Simulation summary

Within SCAN+rVV10, ZrAg5 [C2/m] (remark: doubtful: it includes the strain energy of another functional's geometry) is found to have a formation energy of -0.01 eV/atom. Ti₂W [P2₁/m] was studied in GGA-PBEsol, where its formation energy equals 0.01 eV/atom. RuRh₄Al₅ [P4/mmm] was studied in PET-OMAD-S (machine-learned potential), where its formation energy equals -1.02 eV/atom. Within OFR2, Cs₂Ga₂AsPO [Cm] is found to have a formation energy of -0.91 eV/atom. Mg₃PdGa [Pmmn] was studied in rev-vdW-DF2 (remark: doubtful: it includes the strain energy of another functional's geometry), where its formation energy equals -0.34 eV/atom. Within GGA-PBEsol, Sc₅Pd₄Zn [P4/mmm] is found to have a formation energy of -0.80 eV/atom. InZr₅N₄ [C2/m] was studied in optB88-vdW (remark: doubtful: it includes the strain energy of another functional's geometry), where its formation energy equals -1.17 eV/atom. Within SOGGA11, Be2MgZn5S8 [Amm2] is found to have a formation energy of -0.80 eV/atom.